DFT-PBE run on Mg2H2O3, sheet, +1.5% biaxial strain in its plane finished: VBM depth below vacuum = 3.89 eV
DFT-PBE run on trigonal H3ISr2 [P-3m1], +2% uniaxial strain along [1-100] finished: volume = 20.3 Å^3/atom